{"formula": "H_i near the interfaces of the ZrO2/SiO2/Si(001) stack", "case": "0.7 Å into the amorphous SiO2 from interface 1, the upper (001) face of Si against SiO2, bonded to 2 Si at charge +1, bonded to 1 Zr at charge -1", "xc": "r2SCAN", "remark": "one site in one model; one charge is only metastable; its depth differs with its charge; the same calculation in HSE06 missed its lab check", "transition level above valence band of Si (+1/-1) [eV]": -0.12}
{"formula": "bare Rh(111)", "case": "ordered monolayer of the alcohol C8H18O (R-OH → RO* + ½ H2, R = octyl)", "xc": "r²SCAN+rVV10 on rev-vdW-DF2 geometries", "remark": "this kind of calculation missed its lab check", "packing density with the lowest energy per molecule (out of 4.02, 4.6 and 5.36) [molecules/nm²]": 4.02}
{"formula": "sphalerite-type AlN with Be and Si occupying 8.33% and 8.33% of the cation sublattice, respectively", "case": "fully relaxed, single Al40Be4Si4N48 SQS", "xc": "r²SCAN+rVV10", "remark": "not checked against measurements", "energy relative to the wurtzite phase [meV per formula unit]": 18.2}
{"formula": "CuAu-I ordered InGaAs2", "sg": "P-4m2", "case": "Be on Ga's site next to Te on As's site, In and Ga in alternate (001) planes (the real alloy is mostly random), charge 0, Cs symmetry, local vibrational mode: the 3rd highest of 3", "xc": "PBEsol at r²SCAN's lattice", "harmonic wavenumber (64-site cell, one k-point) [cm-1]": 374}
{"formula": "Ge(100)-(2×1) with 0.5 ML OH and 0.5 ML H, one of each per dimer, every OH on the same side of the dimer row", "case": "reaction O-H* + AlMe3 → O-AlMe2* + CH4 (first ligand exchange), cell cross-section 1.28 nm² parallel to the surface", "xc": "rev-vdW-DF2//r²SCAN+rVV10", "remark": "not checked against measurements", "adsorption energy before reaction (negative if bound) [eV]": -1.33, "reaction energy (from the separated reactants to the separated products) [eV]": -2.35, "reaction energy (from the separated reactants to the separated products, at the best site found) [eV]": -2.42, "reaction energy (from the separated reactants to the adsorbed products, before desorption) [eV]": -2.51, "desorption energy of the gaseous product [eV]": 0.16}
{"formula": "Pd_Ni in NiSi(010) (Ni/Si-terminated, site depth 1.6 Å)", "case": "shortest axis b, longest axis c", "xc": "r²SCAN+rVV10 on rescaled rev-vdW-DF2 geometries", "remark": "the same calculation in rev-vdW-DF2 missed its lab check on pure metals", "substitution energy (Pd taken from solid Pd, Ni returned to ferromagnetic solid Ni) [eV]": 0.28, "segregation energy (from the like site 5.0 Å deep, negative if this site is favored) [eV]": 0.03}
{"formula": "intermediate of HF/H3O⁺-mediated Sc-N bond scission in ScF2(H2O)-NHSc(OH)2(H2O), a cluster model of ScN, in aqueous solution", "case": "3 further explicit waters, etchant at 1 mol/L, its parts already together, a path on which the metal first binds the new group; at this point: with the bond whole and a new group other than water on the metal", "xc": "ωB97M-V/SMD//B3LYP-D4", "Sc-N Wiberg bond order (bond to the leaving group)": 0.44, "intrinsic atomic orbital charge on the central Sc [e]": 1.42, "intrinsic atomic orbital charge on the leaving N [e]": -0.99}
{"formula": "substitutional S at the N dangling-bond site (two Si neighbours) close to the Si3N4/GaN polar-face interfaces", "case": "Ga-face (0001) GaN/a-Si3N4 interface 1, 2.7 Å into the Si3N4", "xc": "r2SCAN", "remark": "one site in one model; one charge is only metastable; the glass itself may hold the carrier; the same calculation in HSE06 missed its lab check", "transition level above valence band of GaN (+2/0) [eV]": 0.51, "transition level above valence band of GaN (+1/0) [eV]": 0.27}
{"formula": "single Pb atom on free-standing ML 1T-SnS2 with a top-bottom S vacancy pair at the shortest possible separation", "xc": "HSE06+rVV10 on r²SCAN+rVV10 geometries", "remark": "the same calculation in r2SCAN+rVV10 missed its lab check", "binding energy (at its deepest site, against the free atom, positive if bound) [eV]": 3.50, "energy relative to the free atom (at the transition state for passing through) [eV]": -1.43, "energy relative to an adatom on the pristine sheet (at its deepest site) [eV]": -1.32, "energy relative to an adatom on the pristine sheet (at the transition state for passing through) [eV]": 0.76}
{"formula": "amorphous Ga-Zn oxide (Ga:Zn = 5:1)", "case": "O atom (bonded to 2 Ga and 1 Zn; 3.70 Å from the defect) at an O vacancy with one H 3.9 Å away (charge -1; as H on metal; the missing O was bonded to 2 Ga and 2 Zn; the metals nearest to the vacant site are Ga at 1.4 Å, Ga at 1.7 Å, Ga at 2.1 Å, Ga at 3.0 Å and Ga at 3.6 Å)", "xc": "r2SCAN", "remark": "not checked against measurements; a learned potential made the glass; metals trap two of the electrons; without the cell's charged background, about 0.2 eV higher per unit of positive charge; with the core hole its sign may differ", "initial-state O 1s binding-energy shift (relative to its element's mean in the defect-free film) [eV]": -0.38, "initial-state O 1s binding-energy shift (relative to the same atom without the defect) [eV]": 0.09}
{"formula": "single B atom inserted into amorphous Ta4N5", "case": "in one cell, at the highest saddle of the easiest endless path, with nearby atoms N 1.44, N 1.46, Ta 2.36, Ta 2.39, Ta 2.41, Ta 2.62, Ta 2.77 Å away", "xc": "r2SCAN", "remark": "a learned potential made the glass", "imaginary vibrational frequency of B in the fixed host (lowest of three modes) [cm⁻¹]": 138, "vibrational frequency of B in the fixed host (middle of three modes) [cm⁻¹]": 678, "vibrational frequency of B in the fixed host (highest of three modes) [cm⁻¹]": 1003}
{"formula": "dimerized Si0.5Ge0.5(100) with OH at the Si end and H at the Ge end of each dimer, on alternating sides of the row", "case": "etch step (*Ge)2(*GeH)Si(OH) + H2O(g) → (*Ge)(*GeH)Si(OH)2 + *GeH (H2O breaking the Si-Ge back bond), at the silicon atom that originally has one 1.66 Å Si-O bond and 2.38, 2.39 and 2.46 Å Si-Ge bonds, losing the 2.39 Å bond, 1.22 nm² per cell", "xc": "HSE06-D3(BJ)//r²SCAN+rVV10 with a ωB97M-V cluster correction", "remark": "not checked against measurements; one random arrangement of the alloy", "adsorption energy before reaction (negative if bound) [eV]": -0.61, "reaction energy (from the separated reactants to the product) [eV]": -0.45}
{"formula": "polar orthorhombic (Pca21) HfO2 with Y on 12.5% of the cation sites and compensating vacancies on 3.12% of the O sites", "case": "uniform cation-plane-crossing switching path through Pbcm (oxygen crosses), (001) film, ε_biax = 0%, one quasirandom Hf28Y4O62 cell", "xc": "r²SCAN+rVV10", "remark": "not checked against measurements", "switching barrier [meV per formula unit]": 183.1, "energy of the reversed state relative to the start, with the dopants left in place [meV per formula unit]": 22.6, "spontaneous polarization (half the charge switched along c) [μC/cm²]": 70.0}
{"formula": "tetragonal HfSiO4", "sg": "#141", "case": "Si-on-Hf antisite, total magnetic moment 0 μB for q = 0 and 1 μB for q = -1", "xc": "HISS", "remark": "other motions may carry the capture; such barriers missed their lab check, and real ones can be far lower", "Marcus capture barrier (hole capture at charge -1) [eV]": 1.28}
{"formula": "3C-SiC", "case": "Be-on-Si substitution, 3C polytype, charge 0, spin 1, about C2v symmetry, nucleus: Si with 4 C at 1.87 to 1.90 Å, 1.87 Å from the atom with the most spin, mean of 2 alike", "xc": "HSE06", "net spin on the atom (in its Voronoi cell) [electrons]": 0.006, "net s spin on the atom (in its PAW sphere) [electrons]": -0.002, "net p spin on the atom (in its PAW sphere) [electrons]": -0.003, "net d spin on the atom (in its PAW sphere) [electrons]": 0.009}
{"formula": "wurtzite CdSe", "sg": "#186", "case": "Pd-on-Cd substitution", "xc": "r²SCAN+rVV10 with HSE06 band edges", "remark": "spin-orbit coupling matters here, and is left out; less sure for a partly filled d or f shell", "transition level above valence band (+1/0) [eV]": 0.45, "transition level below conduction band (+1/0) [eV]": 1.13, "transition level above valence band (0/-1) [eV]": 1.28, "transition level below conduction band (0/-1) [eV]": 0.30}
{"formula": "amorphous Ga-Zn oxide (Ga:Zn = 2:1)", "case": "O atom (bonded to 2 Ga and 1 Zn at 1.82 to 1.92 Å), defect-free, quenched sample 4", "xc": "r2SCAN", "remark": "such values missed their lab check; a learned potential made the glass", "quadrupole coupling C_Q of ¹⁷O [MHz]": 4.45, "field-gradient asymmetry η": 0.26}
{"formula": "cubic Ga3AlP4", "sg": "#215", "case": "Si interstitial defect, alloy with ordered site occupancies", "xc": "DD-RSH-CAM", "remark": "a lower state may be missing; the guest may have taken a host atom's site; a charge may not be stable; this method missed its lab check", "transition level above valence band (0/-2) [eV]": 2.09, "transition level below conduction band (0/-2) [eV]": 0.28}
{"formula": "bare TiN(100)", "case": "surface Ti atom (bonded to 5 N, and to Cl of the adsorbate; 0.1 Å below the adsorbate-free surface's top heavy atom; one of 3 alike) beside the adsorbed product of the step AlCl3 → AlCl2* + Cl*, coverage 0.86 per nm²", "xc": "PBEsol ΔSCF on r²SCAN+rVV10 geometries", "remark": "its lab check passed, but had no case like this; the product may have lower forms", "core-level Ti 2p3/2 binding-energy shift (relative to the substrate's own line) [eV]": 0.13}
{"formula": "aqueous-phase oxidation of the Ge-Ge bond of Ge(GeH3)2(OH)-GeH3 (Ge cluster model) by H2O2 + HCl", "case": "microsolvated by 3 additional waters, 1 M etchant with its components preassociated, oxidation in a single step", "xc": "ωB97M-V/SMD//B3LYP-D4", "remark": "this method missed its lab check", "electronic energy of the reactant complex relative to the separated reactants [kJ/mol]": -55.2, "electronic energy of the transition state relative to the separated reactants (2 Ge-O bonds form, Ge-Ge breaks and O-O breaks) [kJ/mol]": 68.2, "electronic energy of the product complex relative to the separated reactants [kJ/mol]": -426.5}
{"formula": "gallium zinc oxide (amorphous, 1 Ga per 1 Zn)", "case": "O atom (bonded to 2 Ga and 1 Zn; 2.84 Å from the defect) at an O vacancy (charge 0; the missing O was bonded to 2 Ga and 1 Zn; nearest metals Ga at 1.5 Å, Ga at 1.7 Å, Zn at 2.5 Å, Ga at 3.5 Å and Ga at 3.8 Å)", "xc": "r2SCAN", "remark": "such values missed their lab check; a learned potential made the glass", "quadrupole coupling C_Q of ¹⁷O [MHz]": 5.11, "field-gradient asymmetry η": 0.75}
{"formula": "adsorbate-free α-quartz SiO2(0001) terminated by siloxane bridges", "case": "etch step (*O)SiF3 + H2O(g) → *OH + SiF3(OH)(g) (H2O breaking the last Si-O back bond; once the site has reacted with 3 HF), computational cell spanning 1.44 nm² in the surface plane", "xc": "RPBE//r²SCAN+rVV10", "remark": "not checked against measurements", "adsorption energy before reaction (negative if bound) [eV]": -0.23, "reaction energy (from the separated reactants to the separated products) [eV]": -0.21, "reaction energy (from the separated reactants to the separated products, at the best site found) [eV]": -0.23, "reaction energy (from the separated reactants to the adsorbed products, before desorption) [eV]": -0.29, "desorption energy of the gaseous product [eV]": 0.08}
{"formula": "a bilayer of WSiGeN4 (N-Si-N-W-N-Ge-N from the bottom) on MoSi2N4 sliding from AbBcBbA BaAcAaB to AbBcBbA CbBaBbC stacking", "case": "sites lettered from the bottom, anions in capitals, strained to a common lattice", "xc": "optB86b-vdW", "remark": "not checked against measurements", "lattice constant [Å]": 2.929, "change in the electrostatic potential step (vacuum above minus below) [mV]": -0.4, "switchable 2D polarization (half the magnitude of the change in the vertical dipole per area) [pC/m]": 0.002, "peak interlayer shear stress (out of AbBcBbA BaAcAaB stacking) [MPa]": 1203}
{"formula": "the transition state of the gas-phase ligand exchange HfCl4 + In(CH3)3 → Hf(CH3)Cl3 + In(CH3)2Cl", "case": "singlet path, step 2 of 2", "xc": "ωB97X-D3(BJ)", "In-Cl distance (bond that the reaction forms) [Å]": 2.47, "In-Cl Mayer bond order (bond that the reaction forms)": 0.59}